Calculated properties

## Si: the Si(001) surface with 1 C and 2 H added, and 2 Si removed, structure b42968
PBEsol results
energy referenced to the starting point: 0.14 eV

## HfO2: the (−111) surface of monoclinic HfO2 with 3 F, 1 O and 2 H added, structure 5a9b9e
r²SCAN results
energy referenced to the starting point: -4.18 eV

## SiO2: α-quartz with 1 Al, 1 C and 3 H added, and 2 Si removed, in charge state −1, structure 136bd1
PBEsol results
energy referenced to the starting point: -0.24 eV

## SiC: 4H-SiC with 2 O and 1 H added, structure ed90e3
PBEsol results
energy referenced to the starting point: -1.71 eV